oxygen vacancy near the a-HfO2/a-InGaZn4O7 interface, 0.1 Å into the amorphous InGaZn4O7 from interface 2, total charge +1, reaction: H in the O vacancy → the vacancy + H on a nearby anion / DFT (r2SCAN) (remark: one path at one site in one model; only H's modes are counted; not checked against measurements) / ΔE_ZPE‡ (forward, H): -0.073 eV / zero-point correction to the forward migration or reaction barrier for ²H: -0.052 eV / ZPE(transition state) − ZPE(final state) for hydrogen: -0.158 eV / ΔZPE of the reverse barrier with deuterium: -0.112 eV / change in reaction energy due to zero-point energy, for hydrogen: 0.085 eV / ΔE_ZPE (reaction, D): 0.060 eV
oxygen vacancy near the a-Al2O3/a-InGaZn4O7 interface, 0.2 Å into the amorphous InGaZn4O7 from interface 2, total charge +2, reaction: H in the O vacancy + H on a nearby anion → the vacancy + H2 / DFT (r2SCAN) (remark: one path at one site in one model; only H's modes are counted; not checked against measurements) / ΔE_ZPE‡ (forward, H): -0.111 eV / zero-point correction to the forward migration or reaction barrier for ²H: -0.079 eV / ZPE(transition state) − ZPE(final state) for hydrogen: 0.002 eV / ΔZPE of the reverse barrier with deuterium: 0.001 eV / change in reaction energy due to zero-point energy, for hydrogen: -0.113 eV / ΔE_ZPE (reaction, D): -0.080 eV
SiO2/Si(001) interface with a nearby oxygen vacancy, 0.0 Å into the Si from interface 1, total charge 0, reaction: Si-Si + H2 → Si-H + H-Si / DFT (r2SCAN) (remark: one path at one site in one model; the reactants have a lower arrangement; the products have a lower arrangement; only H's modes are counted; not checked against measurements) / ΔE_ZPE‡ (forward, H): -0.073 eV / zero-point correction to the forward migration or reaction barrier for ²H: -0.052 eV / ZPE(transition state) − ZPE(final state) for hydrogen: -0.142 eV / ΔZPE of the reverse barrier with deuterium: -0.101 eV / change in reaction energy due to zero-point energy, for hydrogen: 0.069 eV / ΔE_ZPE (reaction, D): 0.049 eV
a Si dangling bond (backed by two Si and one O) near the interface of La-doped HfO2/SiO2 on Si(001), 0.5 Å into the Si from interface 1, the upper (001) face of Si against SiO2, total charge 0, reaction: Si• + H2 → Si-H + H / DFT (r2SCAN) (remark: one path at one site in one model; the released atom ends up bonded, not free; may include a change elsewhere in the stack; only H's modes are counted; the same calculation in HSE06 missed its lab check) / ΔE_ZPE‡ (forward, H): -0.122 eV / zero-point correction to the forward migration or reaction barrier for ²H: -0.086 eV / ZPE(transition state) − ZPE(final state) for hydrogen: -0.230 eV / ΔZPE of the reverse barrier with deuterium: -0.163 eV / change in reaction energy due to zero-point energy, for hydrogen: 0.108 eV / ΔE_ZPE (reaction, D): 0.077 eV
N3≡Ga• dangling bond near the Si3N4/GaN polar-face interfaces, 0.6 Å into the GaN from interface 1, the Ga face, (0001), of GaN against Si3N4, total charge 0, reaction: Ga-H → bare Ga + H on a nearby anion / DFT (r2SCAN) (remark: one path at one site in one model; only H's modes are counted; not checked against measurements) / ΔE_ZPE‡ (forward, H): -0.062 eV / zero-point correction to the forward migration or reaction barrier for ²H: -0.044 eV / ZPE(transition state) − ZPE(final state) for hydrogen: -0.161 eV / ΔZPE of the reverse barrier with deuterium: -0.114 eV / change in reaction energy due to zero-point energy, for hydrogen: 0.099 eV / ΔE_ZPE (reaction, D): 0.070 eV
SiO2 on strained Si0.75Ge0.25(001), lattice-matched in-plane to Si, Si dangling bond (backed by two Si and one Ge, a centre of the Pb family) near the interface, 0.9 Å into the Si0.75Ge0.25 from interface 1, total charge -1, reaction: Si-H → H in one of that atom's back bonds / DFT (r2SCAN) (remark: one path at one site in one model; a carrier stays in the bands, so the reacting atoms have another charge; only H's modes are counted, with one too many at the saddle; the same calculation in HSE06 missed its lab check) / ΔE_ZPE‡ (forward, H): 0.000 eV / zero-point correction to the forward migration or reaction barrier for ²H: 0.000 eV / ZPE(transition state) − ZPE(final state) for hydrogen: -0.007 eV / ΔZPE of the reverse barrier with deuterium: -0.005 eV / change in reaction energy due to zero-point energy, for hydrogen: 0.008 eV / ΔE_ZPE (reaction, D): 0.005 eV
oxygen vacancy near the a-Al2O3/a-InGaZnO4 interface, 6.4 Å into the amorphous InGaZnO4 from interface 1, total charge 0, reaction: the O vacancy + H2 → 2 H on its cations / DFT (r2SCAN) (remark: one path at one site in one model; an end point may not be fully relaxed; more than one step, with one saddle converged; the path dips below its end; only H's modes are counted, with one too many at the saddle; not checked against measurements) / ΔE_ZPE‡ (forward, H): -0.093 eV / zero-point correction to the forward migration or reaction barrier for ²H: -0.066 eV / ZPE(transition state) − ZPE(final state) for hydrogen: -0.059 eV / ΔZPE of the reverse barrier with deuterium: -0.042 eV / change in reaction energy due to zero-point energy, for hydrogen: -0.035 eV / ΔE_ZPE (reaction, D): -0.024 eV
an O vacancy near the interface of amorphous SiO2 on amorphous InGaZnO4 (model 2), 1.8 Å into the amorphous SiO2 from interface 1, total charge 0, reaction: Si-Si + HF → Si-F + H-Si / DFT (r2SCAN) (remark: one path at one site in one model; may include a change elsewhere in the stack; the reactants have a lower arrangement; only H's modes are counted, with one too many at the saddle; not checked against measurements) / ΔE_ZPE‡ (forward, H): -0.088 eV / zero-point correction to the forward migration or reaction barrier for ²H: -0.062 eV / ZPE(transition state) − ZPE(final state) for hydrogen: -0.050 eV / ΔZPE of the reverse barrier with deuterium: -0.035 eV / change in reaction energy due to zero-point energy, for hydrogen: -0.038 eV / ΔE_ZPE (reaction, D): -0.027 eV
near-interface Si dangling bond (back bonds: 2 N, 1 O) in Si2N2O on Si(001), 3.5 Å into the amorphous Si2N2O from interface 1, total charge 0, reaction: Si-H + HF → Si-F + H2 / DFT (r2SCAN) (remark: one path at one site in one model; the products have a lower arrangement; only H's modes are counted; not checked against measurements) / ΔE_ZPE‡ (forward, H): -0.139 eV / zero-point correction to the forward migration or reaction barrier for ²H: -0.098 eV / ZPE(transition state) − ZPE(final state) for hydrogen: -0.043 eV / ΔZPE of the reverse barrier with deuterium: -0.030 eV / change in reaction energy due to zero-point energy, for hydrogen: -0.096 eV / ΔE_ZPE (reaction, D): -0.068 eV
an O vacancy near the interface of amorphous HfO2 on amorphous InGaZnO4, 2.6 Å into the amorphous InGaZnO4 from interface 2, total charge 0, reaction: the O vacancy + H2 → 2 H on its cations / DFT (r2SCAN) (remark: one path at one site in one model; only H's modes are counted; not checked against measurements) / ΔE_ZPE‡ (forward, H): -0.118 eV / zero-point correction to the forward migration or reaction barrier for ²H: -0.083 eV / ZPE(transition state) − ZPE(final state) for hydrogen: -0.039 eV / ΔZPE of the reverse barrier with deuterium: -0.028 eV / change in reaction energy due to zero-point energy, for hydrogen: -0.079 eV / ΔE_ZPE (reaction, D): -0.056 eV
oxygen vacancy near the a-Al2O3/a-InGa3Zn2O8 interface, 0.8 Å into the amorphous InGa3Zn2O8 from interface 2, total charge +2, reaction: H in the O vacancy + H on a nearby anion → the vacancy + H2 / DFT (r2SCAN) (remark: one path at one site in one model; the reactants have a lower arrangement; only H's modes are counted; not checked against measurements) / ΔE_ZPE‡ (forward, H): -0.087 eV / zero-point correction to the forward migration or reaction barrier for ²H: -0.062 eV / ZPE(transition state) − ZPE(final state) for hydrogen: -0.025 eV / ΔZPE of the reverse barrier with deuterium: -0.018 eV / change in reaction energy due to zero-point energy, for hydrogen: -0.062 eV / ΔE_ZPE (reaction, D): -0.044 eV
a regular Al-O bond near the interface of amorphous Al2O3 on bixbyite In2O3(001), 0.4 Å into the amorphous Al2O3 from interface 1, total charge 0, reaction: Al-O + H2 → Al-H + H-O / DFT (r2SCAN) (remark: one path at one site in one model; the bonds that change differ from those named; only H's modes are counted, with one too many at the saddle; not checked against measurements) / ΔE_ZPE‡ (forward, H): -0.009 eV / zero-point correction to the forward migration or reaction barrier for ²H: -0.007 eV / ZPE(transition state) − ZPE(final state) for hydrogen: -0.064 eV / ΔZPE of the reverse barrier with deuterium: -0.045 eV / change in reaction energy due to zero-point energy, for hydrogen: 0.055 eV / ΔE_ZPE (reaction, D): 0.039 eV